- Co2Al3Te8 in No. 164: r²SCAN+rVV10 magnetic moment per atom 0.0 μB per atom
- Ti3N in P63/mmc, (20-23) surface: r2SCAN surface energy γ 2.2 J/m2
- L12 trinickel silicide: r2SCAN D(E_F) 0.508 per eV per atom
- AuSb3I12Br8Cl24 in No. 2: rev-vdW-DF2 magnetic moment per atom 0.0 μB per atom